Simulation summary

## osbornite (TiN)
r2SCAN results
incompressibility: 295 GPa
experiment: bulk modulus = 292 GPa

## L10 NiCu
MACE-MPA-0 (machine-learned potential) results
incompressibility: 152 GPa

## orthorhombic Ni2Fe3 in Immm
MACE-MPA-0 (machine-learned potential) results
incompressibility: 156 GPa
experiment: Fe0.60Ni0.40 (alloy, Fm-3m): bulk modulus = 129 GPa (paramagnetic-state modulus)

## hcp Ni
PBE results
incompressibility: 196 GPa
experiment: Ni (Fm-3m): bulk modulus = 190 GPa (adiabatic)

## trigonal In5AlN6 in P3m1
PET-OMAD-S (machine-learned potential) results
incompressibility: 141 GPa

## HfNbO4 in Pmn21
MACE-MPA-0 (machine-learned potential) results
incompressibility: 87 GPa

## tetragonal ordered FeGa0.5Al0.5 in P4/mmm
PBE results
incompressibility: 177 GPa

## rhombohedral BAlAsSb in R3m
LDA results
incompressibility: 67 GPa